Calculated properties

Compound, Space group, System, Functional, Remark, Result
MoNbTa₄, "Amm2, No. 38", -, PBEsol+DMFT, -, long-time d-shell moment in the paramagnet (maximum over sites) 0.143 μ_B; max. instantaneous d moment 1.728 μ_B; quasiparticle mass enhancement factor m*/mb 1.042
CaNiOS, Cmc21, -, PBEsol+DMFT, -, long-time d-shell moment in the paramagnet (maximum over sites) 0.714 μ_B; max. instantaneous d moment 1.282 μ_B; quasiparticle mass enhancement factor m*/mb 2.296
VSi4C4Sn, Cm, -, PBEsol+DMFT, -, long-time d-shell moment in the paramagnet (maximum over sites) 0.803 μ_B; max. instantaneous d moment 1.926 μ_B
CoFePt₂, "Imm2, No. 44", -, PBEsol+DMFT, -, long-time d-shell moment in the paramagnet (maximum over sites) 2.632 μ_B; max. instantaneous d moment 2.838 μ_B
Mn2SSe, I41/amd, on the lattice of Mg2SSe, PBEsol+DMFT, -, long-time d-shell moment in the paramagnet (maximum over sites) 4.516 μ_B; max. instantaneous d moment 4.558 μ_B
H2V2O5, C2/m, "+2.4% biaxial strain in the (001) plane, other dimensions held", PBEsol+DMFT, -, long-time d-shell moment in the paramagnet (maximum over sites) 0.937 μ_B; max. instantaneous d moment 1.567 μ_B; quasiparticle mass enhancement factor m*/mb 5.118
Zr₃VHfS₁₀, "P3m1, No. 156", -, PBEsol+DMFT, -, long-time d-shell moment in the paramagnet (maximum over sites) 1.059 μ_B; max. instantaneous d moment 1.926 μ_B; quasiparticle mass enhancement factor m*/mb 1.988
Al₂Mo₅C₃, "R3̄m, No. 166", -, PBEsol+DMFT, -, long-time d-shell moment in the paramagnet (maximum over sites) 0.163 μ_B; max. instantaneous d moment 1.756 μ_B; quasiparticle mass enhancement factor m*/mb 1.110
Cr₂MnSiSe₆, "R3, No. 146", -1% equibiaxial strain in (0001), PBEsol+DMFT, -, long-time d-shell moment in the paramagnet (maximum over sites) 4.350 μ_B; max. instantaneous d moment 4.408 μ_B
Ti₂O, "P4₂/mnm, No. 136", -, PBEsol+DMFT, -, long-time d-shell moment in the paramagnet (maximum over sites) 0.136 μ_B; max. instantaneous d moment 1.593 μ_B; quasiparticle mass enhancement factor m*/mb 1.251
MnFe6Ge6, P6/mmm, -, PBEsol+DMFT, -, long-time d-shell moment in the paramagnet (maximum over sites) 3.648 μ_B; max. instantaneous d moment 3.772 μ_B
CrCs₂F₄, "I4/mmm, No. 139", -, PBEsol+DMFT, not the ground state, long-time d-shell moment in the paramagnet (maximum over sites) 3.937 μ_B; max. instantaneous d moment 3.960 μ_B